DFT results

Task: estimate the r²SCAN result for monoclinic Ce2HfN4Pa (P2/m).
Answer: ΔEf -1.82 eV atom⁻¹

Q: What does r2SCAN+rVV10 give for orthorhombic AuCsPaTe3 (Cmcm)?
A: The ΔEf is -1.00 eV atom⁻¹.

Task: estimate the r2SCAN+rVV10 result for monoclinic BrH2IRb4 (P2/m).
Answer: ΔEf -1.02 eV atom⁻¹

Task: estimate the r²SCAN result for tetragonal As2BaPd4Sb (P4/mmm).
Answer: ΔEf -0.65 eV atom⁻¹

Q: What does r²SCAN give for monoclinic Ca8CuZn2 (C2/m)?
A: The ΔEf is -0.06 eV atom⁻¹.

Q: What does r²SCAN give for orthorhombic Au6MgPd5 (Immm)?
A: The ΔEf is -0.26 eV atom⁻¹.

Task: estimate the r²SCAN result for Sr2Ag4Ga3Sn (P-4m2).
Answer: ΔEf -0.32 eV atom⁻¹

Task: estimate the r²SCAN result for orthorhombic Mo5PtTa6 (Immm).
Answer: ΔEf -0.31 eV atom⁻¹

Task: estimate the r²SCAN result for orthorhombic AgCa2Ga3 (Fmmm).
Answer: ΔEf -0.50 eV atom⁻¹

Task: estimate the r2SCAN+rVV10 result for monoclinic CeK2S4Y (P2/m).
Answer: ΔEf -2.17 eV atom⁻¹

Q: What does r2SCAN+rVV10 give for monoclinic Cs2KSe4U (P2/m)?
A: The ΔEf is -1.47 eV atom⁻¹.

Q: What does r2SCAN+rVV10 give for rhombohedral CuS3Sb (R-3)?
A: The ΔEf is -0.25 eV atom⁻¹.

Task: estimate the r²SCAN result for hexagonal GeMg2Pt3 (P6_3/mmc).
Answer: ΔEf -0.74 eV atom⁻¹

Q: What does r²SCAN give for hexagonal NiPV (P-62m)?
A: The ΔEf is -0.81 eV atom⁻¹.

Task: estimate the r²SCAN result for monoclinic Co4Ni8Rh (C2/m).
Answer: ΔEf 0.01 eV atom⁻¹

Q: What does r²SCAN give for Pt2RhAl (Fmmm)?
A: The ΔEf is -0.68 eV atom⁻¹.